Calculations on BaPdCuAl intermetallic [#160] with r2SCAN yield a mean Bader effective charge QB of Ba of 1.22 e, a mean Bader effective charge QB of Pd of -1.70 e, a mean Bader effective charge QB of Cu of -0.74 e and a mean Bader effective charge QB of Al of 1.22 e.
With r2SCAN, we obtain for nickel indium arsenide (Ni2InAs) [#57] (remark: metallic, and in good metals electrons carry most of the heat) a bulk modulus divided by modulus of rigidity of 3.04, a longitudinal elastic wave velocity (vl) of 4.76 km s⁻¹, a shear-wave speed cs of 2.28 km s⁻¹, an average sound velocity of 2.56 km s⁻¹, a characteristic Debye temperature Θ of 306 K and a κ_min of 0.84 W/mK.
With r2SCAN, we obtain for TiPdAuAl intermetallic [#216] an average Bader volume per Ti atom of 9.8 Å³, an average Bader volume per Pd atom of 20.7 Å³, an average Bader volume per Au atom of 24.1 Å³ and an average Bader volume per Al atom of 8.2 Å³.
With r2SCAN, we obtain for Ti5MnIr4 intermetallic [#123] a L* (CIELAB colour) of 79, an a* of -2, a colour coordinate b* of 1 and a CIELAB chroma C* of 2.